Simulation summary

Crystal & Case & Functional & Remark & log10 of net reaction events per site per second at 150 °C, disregarding competing reactions & log10 of net reaction events per site per second at 250 °C, disregarding competing reactions & log10 of net reaction events per site per second at 350 °C, disregarding competing reactions \\
\hline
OH-terminated amorphous SiO2 (4.1 OH nm⁻²) & reaction O-H* + HfCl4 → O-HfCl3* + HCl at a full inhibitor layer of trimethoxy(phenyl)silane (bound by SiPh(OMe)3 + H* → SiC8H11O2* + CH4O; 2.1 per nm²), less one molecule per cell,, 1.45 nm² slab cell, gas phase at 10 Pa & transition-state theory on optB88-vdW//r2SCAN+rVV10 & not checked against measurements; one patch of a glass that a learned potential made; the reference layer relaxed to a lower form; the slab has a lower form; with estimated vibrations & 4.1 & 4.1 & 4.1 \\